DFT results

[PBEsol ΔSCF on r2SCAN+rVV10 geometries] α-cristobalite SiO2(101) with 4.9 single silanols per nm², N atom (in C10H31N5Ta; bonded to 2 C and Ta; one of 4 alike) of reacted Ta(NMe2)5 (turned into C10H31N5Ta (with H from the slab, on O)), coverage 0.61 per nm² (remark: not checked against measurements; other products may be lower): core-level N 1s binding-energy shift (relative to N bonded to 2 C and Ta in gaseous Ta(NMe2)5, the mean over its unlike such atoms) = 0.33 eV